Simulation summary

amorphous In-Ga-Zn oxide (In:Ga:Zn = 1:3:6), In atom (bonded to 5 O; 2.74 Å from the defect) at interstitial H (charge +1; as a hydroxyl; nearest metals Zn at 2.2 Å, Zn at 2.4 Å, Ga at 2.4 Å, In at 2.7 Å and Zn at 2.8 Å); HSE06 on r2SCAN geometries (remark: such values missed their lab check, which had only other elements; a learned potential made the glass); ¹¹⁵In quadrupolar coupling constant C_Q: -330 MHz
cluster of 5 Mn atoms on the bare RuAl(110) surface, adsorbed without reacting with the surface; r2SCAN+rVV10 (remark: this method missed its lab check; the slab's magnetism may be an artefact); relative energy of the upright or heaped isomer with respect to the flat-lying isomer: 2.00 eV
a Ga vacancy near the interface of Al2SiO5 on GaN(0001), 6.1 Å into the GaN from interface 1, the Ga face, (0001), of GaN against Al2SiO5, at a site bonded to 4 N; TASK (remark: one site in one model; the same calculation in HSE06 missed its lab check); 0/-1 CTL relative to the GaN VBM: 0.77 eV; -1/-2 CTL relative to the GaN VBM: 1.22 eV; -2/-3 CTL relative to the GaN VBM: 1.64 eV
BF<sub>3</sub> on clean AlN(10-10), adsorbed without dissociation, 1.08/nm²; ωB97M-V//r2SCAN+rVV10 (remark: not checked against measurements; at best metastable, as a reacted form is lower in r2SCAN+rVV10; a bond of the surface opens); adsorption energy, defined as E(adsorbate/surface) − E(surface) − E(free adsorbate): -0.51 eV
alpha-GaN, Cd at the Ga position adjacent to Cd at the Ga position (Cd<sub>Ga</sub>–Cd<sub>Ga</sub>), lowest-energy configuration for each charge state; r2SCAN meta-GGA (remark: the spin is unsure; not checked against measurements); min eig(P<sub>ij</sub>), elastic dipole tensor, q = +1, E<sub>F</sub> − E<sub>VBM</sub> = 0 (positive for expansion): 17.3 eV; intermediate principal value of the elastic dipole tensor (positive = expansive) for charge state +1, Fermi level at the VBM: 21.2 eV; maximum principal elastic dipole, charge +1, E<sub>F</sub> − E<sub>VBM</sub> = 0 (positive for expansion): 21.7 eV
NiAl (Pm-3m), Ca migration by the vacancy mechanism, starting from Ca on Ni's site and a vacancy of Ni, whose lowest pair has Ca moved to Al's site, rich limits set by the pure elements or spontaneous vacancies, ignoring other compounds; r2SCAN meta-GGA (remark: this method missed its lab check; may not be converged with the cell's size; an upper bound; diffusion in real samples may be far faster); Ni-rich activation energy for diffusion via equilibrium vacancies: 3.69 eV; Al-rich activation energy for diffusion via equilibrium vacancies: 2.63 eV
BH<sub>2</sub> on Br/Mo(321) at an Br precoverage of 7.2 atoms/nm², supercell area of 1.11 nm²; r2SCAN+rVV10//rev-vdW-DF2 (remark: the same calculation in rev-vdW-DF2 missed its lab check on clean surfaces); energy of formation from BH<sub>3</sub>(g) and H<sub>2</sub>(g): -2.38 eV; change in adsorbate binding energy from the clean surface (positive = weakened, negative = strengthened): 0.58 eV
P-4m2 Si<sub>3</sub>Ge with 7.5×10²⁰ O atoms/cm³ occupying 6.25% of the Ge positions, ordered alloy, periodic array of neutral dopants, at the undoped r2SCAN lattice, site symmetry mm2, no spin-orbit coupling; LAK on r2SCAN geometries (remark: not checked against measurements; other states lie between the host-like edges); calculated bandgap shift upon doping, measured between the host-like band edges: 0.371 eV
α-cristobalite SiO2(101) with 4.9 single silanols per nm², reaction O-H* + CoCl2(tmeda) → O-CoCl(tmeda)* + HCl (first ligand exchange; tmeda = tetramethylethylenediamine), 1.63 nm² cell; r2SCAN+rVV10; ZPE shift of the initial-state adsorption energy (before reaction): 0.00 eV; ΔZPE of reaction (separated reactants → separated products): -0.13 eV
amorphous Ga-Zn mixed oxide with a molar Ga-to-Zn ratio of 1:1, O atom (bonded to 2 Ga and 1 Zn; 3.67 Å from the defect) at interstitial H (charge -1; as a hydroxyl; nearest metals Zn at 2.3 Å, Zn at 2.5 Å, Zn at 2.6 Å, Zn at 2.6 Å and Ga at 2.8 Å); r2SCAN meta-GGA (remark: such values missed their lab check; a learned potential made the glass; metals trap two of the electrons); ¹⁷O quadrupole coupling constant (C_Q): 5.46 MHz; quadrupolar asymmetry: 0.52
interstitial H atom close to the interface between Al<sub>2</sub>O<sub>3</sub> and 4H-SiC(0001), 4H-SiC (000-1) C-face/Al<sub>2</sub>O<sub>3</sub>, interface 2, 5.1 Å into the 4H-SiC, charge +1 bonded to 1 C and 1 Si, charge -1 bonded to 3 Si; HSE06 hybrid DFT (remark: one site in one model; shallow levels aren't counted); lowest-formation-energy charge state with the Fermi level at the valence band edge of 4H-SiC: 1 e; thermodynamically stable charge state with the Fermi level at the 4H-SiC CBM: -1 e
Zn_Zr substitutional defect in amorphous ZrB<sub>2</sub>, site-averaged; PBEsol on r2SCAN geometries (remark: not checked against measurements; a learned potential made the glass; only 2 sites gave a value; sites were chosen for an easy hop of the host's atom); vacancy-mediated migration barrier into an adjacent Zr vacancy: 0.53 eV